Computed values

According to HSE12, a neutral germanium vacancy (next to 2 Ge, 1 Mo and 5 Pt) in molybdenum platinum germanide (MoPt2Ge3) (space group Pmc21, orthorhombic) (24-atom supercell) has a density of states within about 0.4 eV of the Fermi level of 0.221 states/eV per atom.

At the r²SCAN level, zirconium on the tin site in ζ′-Au5Sn (site fraction 1/4) shows a density of states within about 0.4 eV of the Fermi level of 0.319 states/eV per atom.